Computed values

orthorhombic Co₂PtRuSi₈ [Pmm2] / DFT (PBE) / computed band gap 0.00 eV
hexagonal CuSbSr [P6₃/mmc] / vdW-DF2 / computed band gap 0.20 eV
monoclinic CPb₃ [Pm] / DFT (PBE) / computed band gap 0.00 eV
hexagonal C₂SiTi [P6₃mc], +1% biaxial strain in the (0001) plane / r2SCAN meta-GGA / computed band gap 1.31 eV
monoclinic palladium diarsenide [C2/c] / GW (G₀W₀@PBE) / computed band gap 0.70 eV
Pb2ZrTiO6 [P4mm] / DFT (PBEsol) / computed band gap 1.80 eV
trigonal Cd₂IP [P3m1] / HSE06 hybrid DFT / computed band gap 0.72 eV
InAlS3 [R3c], -1% biaxial strain in the (0001) plane / PBE0@PBE / computed band gap 3.43 eV
CrVTe4 [P2/m], +1.8% shear strain between [010] and [001] / vdW-DF-cx / computed band gap 0.00 eV
tetragonal Br₃Li₆N [I4/m], started as Cm / DFT (PBE) / computed band gap 2.25 eV
montroydite (HgO) [Pnma] / HSE06@PBE / computed band gap 2.17 eV; vs measured: band gap = 2.15 eV (300 K)
Na2S [P63/mmc] / HSE03 / computed band gap 2.56 eV
tetragonal AlMg₄NbO₈ [I4̄], +3.38% shear strain between [001] and [100] / RPBE / computed band gap 3.66 eV
monoclinic ordered InP₀.₅As₀.₅ [Cm], +1.6% biaxial strain in the (001) plane / HSE06 hybrid DFT (remark: doubtful: the step to a band edge, which was taken from another method's bands, may not hold here) / computed band gap 0.51 eV
LaCuHf2O6 [P4/mmm], on the lattice of LaCuTi2O6 / HSEsol / computed band gap 2.72 eV
trigonal AlGa₂In₃N₆ [P3m1], +1.5% uniaxial strain along [11-20] / DFT (PBE) / computed band gap 0.27 eV